Calculated properties

| Crystal | Space group | Method | Average of the 6 shortest interatomic distances from the U site [Å] |
|---|---|---|---|
| KNaUCl$_6$ | Cm | PBEsol | 2.599 |